First-principles data

When Mg2ScTaO6 (space group R3) is calculated with MACE-MPA-0 (machine-learned potential), the K0 is 157 GPa.